Computed values

r²SCAN on HSE06 geometries gives the N interstitial in 4H-silicon carbide (4H polytype, charge +2, spin 1/2, about Cs symmetry, nucleus: C with 4 Si at 1.83 to 1.90 Å, 2.71 Å from the atom with the most spin, mean of 2 alike) a Voronoi atomic spin population ρ of 0.018 electrons.
HSE06 predicts that a substitutional Pt impurity next to the O interstitial in silicon (Si) (charge -1, spin 1/2, about Cs symmetry, nucleus: Pt with 4 Si at 2.29 to 2.34 Å, part of the defect and with the most spin) (remark: sensitive to the k-mesh) has a Voronoi atomic spin population ρ of 0.215 electrons, a local s-channel spin population (PAW-sphere projection) of -0.003 electrons, a net p-electron spin within the atom's projector augmented-wave sphere of 0.027 electrons and a d contribution to the site's PAW-sphere spin magnetisation of 0.059 electrons.
DD-PBE0 on HSE06 geometries predicts that B on Si's site next to Ge on Si's site in alpha-quartz SiO2 (P3221) (charge 0, spin 1/2, about C1 symmetry, nucleus: Si with 4 O at 1.61 to 1.62 Å, 3.33 Å from the atom with the most spin) has a Voronoi atomic spin population ρ of 0.000 electrons.
r²SCAN on HSE06 geometries gives As on O's site in monoclinic HfO2 (P21/c) (charge 0, spin 1/2, on the O site with 3 Hf at a mean 2.08 Å, about C1 symmetry, nucleus: Hf with 6 O at 2.06 to 2.28 Å and 1 As at 2.50 Å, 2.5 Å from the atom with the most spin) (remark: this charge is never the stable one) a Voronoi atomic spin population ρ of 0.070 electrons.